First-principles data

| formula | symmetry | system | theory | remark | electron affinity χ [eV] | lab value |
|---|---|---|---|---|---|---|
| chalcopyrite AgGaS$_2$ | I$\bar{4}$2d | (110) face, 6.0 Å slab | PBE+D3(BJ) | - | 4.14 | - |
| zinc tin bromide ZnSnBr$_6$ | - | freestanding sheet | rSCAN | - | 5.00 | - |
| Sb2SSeTe | R3m, No. 160 | ultrathin sheet, 2-layer stack | r²SCAN+rVV10 | doubtful | 4.51 | - |
| In2Si2O7 | C2/m | (110) surface, 15.7 Å film | HSE06@PBE | - | 4.75 | - |
| thallium oxide Tl$_2$O | - | freestanding sheet | r²SCAN+D3(BJ) | - | 3.74 | - |
| B3 BeS | - | (110) face, 15.5 Å slab | SCAN | - | 3.48 | - |
| alpha-cristobalite GeO2 | P41212 | (001) surface, 5.5 Å film | LAK | - | 5.90 | - |
| indium gallium selenide InGaSe$_2$ | R3m | freestanding sheet, thickness 1 layer | PBE+D3(BJ) | doubtful | 4.40 | - |
| epsilon-GaTe | - | freestanding sheet, 3-layer slab | r²SCAN+rVV10 | - | 4.07 | - |
| SnSeS | Imma | (110) face, 5.3 Å slab | PBEsol | - | 4.71 | - |
| Bi$_3$SbTe$_6$ | Pm | freestanding sheet, thickness 1 layer | PBE+D3(BJ) | - | 4.30 | - |
| zinc-blende SiGe | - | (110) face, 9.8 Å layer with hydrogen surface passivation | HSE06@PBE | - | 3.18 | - |
| Li$_3$AgCl$_3$Br | I4mm | (100) face, 12.9 Å slab | revPBE | - | 2.97 | - |
| wurtzite ZnS | P6$_3$mc | (10$\bar{1}$0) face, 13.1 Å slab | PBE+D3(BJ) | - | 3.64 | ZnS (phase not stated): electron affinity = 3.82 eV (300 K) |
| InAlSSe | - | freestanding sheet | r²SCAN | doubtful | 3.40 | - |
| anatase-type ZrO$_2$ | - | (001) face, 10.8 Å slab | PW91 | - | 2.84 | ZrO2 (phase not stated): electron affinity = 2.5 eV |